DFT results

With TASK, we obtain for an O vacancy in the interface region of SiO<sub>2</sub> on Si(001), model 2 (interface 1, depth 1.4 Å into a-SiO<sub>2</sub>, 2 silicon neighbors) (remark: one site in one model; shallow levels aren't counted) a Fermi-level-independent charge state within the band gap of Si of 0.00 e.